1. Nb₃ErC₄ (R3̄m, rhombohedral): anisotropic Eliashberg theory in PBEsol superconducting transition temperature from anisotropic Eliashberg theory 18.1 K
2. InPb3 (R-3m): anisotropic Eliashberg theory in PBEsol superconducting transition temperature from anisotropic Eliashberg theory 4.7 K
3. RuY (Pm3̄m, cubic): anisotropic Eliashberg theory in PBEsol superconducting transition temperature from anisotropic Eliashberg theory 0.0 K
4. NaCl-type ThGe: anisotropic Eliashberg theory in PBEsol superconducting transition temperature from anisotropic Eliashberg theory 0.0 K
5. inverse perovskite InTi₃C: anisotropic Eliashberg theory in PBEsol superconducting transition temperature from anisotropic Eliashberg theory 0.0 K
6. B1 titanium(IV) carbide: anisotropic Eliashberg theory in PBEsol superconducting transition temperature from anisotropic Eliashberg theory 0.0 K; vs lab value: superconducting temperature = 1.1 K (half of normal resistance lost)
7. δ′-dititanium nitride (I4₁/amd, tetragonal): anisotropic Eliashberg theory in PBEsol superconducting transition temperature from anisotropic Eliashberg theory 0.0 K
8. Rh₂ThGe₂ (I4/mmm, tetragonal): anisotropic Eliashberg theory in PBEsol superconducting transition temperature from anisotropic Eliashberg theory 0.3 K
9. ThLa₃ (Pm3̄m, cubic): anisotropic Eliashberg theory in PBEsol superconducting transition temperature from anisotropic Eliashberg theory 13.4 K
10. PdIrLu₂ (Fm3̄m, cubic): anisotropic Eliashberg theory in PBEsol superconducting transition temperature from anisotropic Eliashberg theory 0.0 K
11. Al₂IrLi₃ (P3̄m1, trigonal): anisotropic Eliashberg theory in PBEsol superconducting transition temperature from anisotropic Eliashberg theory 1.8 K
12. InHgLi₂ (Fm3̄m, cubic): anisotropic Eliashberg theory in PBEsol superconducting transition temperature from anisotropic Eliashberg theory 1.6 K
13. GaSr₆Ge (P6̄, hexagonal): anisotropic Eliashberg theory in PBEsol superconducting transition temperature from anisotropic Eliashberg theory 0.0 K
14. Al₆TiLi (Fm3̄m, cubic): anisotropic Eliashberg theory in PBEsol superconducting transition temperature from anisotropic Eliashberg theory 0.0 K
15. OsMoBaP₂ (I4̄m2, tetragonal): anisotropic Eliashberg theory in PBEsol superconducting transition temperature from anisotropic Eliashberg theory 2.1 K
16. pyrite-type RhSe2 (Pa-3): anisotropic Eliashberg theory in PBEsol superconducting transition temperature from anisotropic Eliashberg theory 10.6 K; vs lab value: superconducting temperature = 6 K (C2)